Computed values

## entrance-channel complex of the gas-phase Ga(C₂H₅)F₂ + Zn(C₂H₅)₂ → Ga(C₂H₅)₂F + Zn(C₂H₅)F exchange reaction, total electron spin 0
r²SCAN-D4//ωB97X-D3(BJ) results
remark: not checked against measurements
H − H(separated reactants) at 298 K: -51.3 kJ/mol

## amorphous Ga-Zn-O with Ga:Zn = 1:1, O atom (neighbours Ga at 1.88 Å (which has 4 O), Ga at 1.92 Å (4 O), Ga at 1.98 Å (4 O); 1.92 Å from the defect) at an O vacancy (charge +2; the missing O was bonded to 2 Ga and 2 Zn; nearest metals Ga at 1.8 Å, Ga at 2.4 Å, Zn at 2.5 Å, Zn at 2.8 Å and Zn at 2.8 Å)
LAK with a full core hole on r²SCAN geometries results
remark: such values missed their lab check; a learned potential made the glass; includes a lasting rearrangement of the glass
oxygen K-edge absorption threshold shift ΔE relative to the same atom in the absence of the defect: 0.04 eV
shift in the center of gravity of the O K-edge absorption relative to the same atom without the defect: -0.27 eV